| Crystal | System | Method | d$_{min}$(Sc–O_carboxyl) [angstrom] | Maximum bond length d(Sc–O) to the ligand's carboxyl oxygen [angstrom] | Bond distance between scandium and the hydroxyl oxygen [angstrom] | r$_{min}$(Sc–O$_{water}$) [angstrom] | Greatest scandium–oxygen bond length to an aqua ligand [angstrom] |
|---|---|---|---|---|---|---|---|
| [Sc(C$_2$H$_5$NO$_2$)(OH)(H$_2$O)$_4$]²⁺ dissolved in water | pentagonal bipyramidal, singlet, ligand bound by 2 carboxyl O, protonated at amine N; ligand, in any protonation state: glycinate | B3LYP-D4/C-PCM with no outer waters | 2.259 | 2.274 | 1.926 | 2.213 | 2.248 |